DFT results

PBEsol predicts that WMoN2 [P3m1] has a lowest optical phonon at the zone centre (negative if imaginary) of 91.69 cm⁻¹.

PBEsol predicts that CsRbCl2 [P4/mmm] has a lowest optical phonon at the zone centre (negative if imaginary) of 33.72 cm⁻¹, a mean electronic relative permittivity of 2.454, a long-wavelength refractive index (mean over directions) of 1.567 and a birefringence (extraordinary less ordinary index) of 0.000.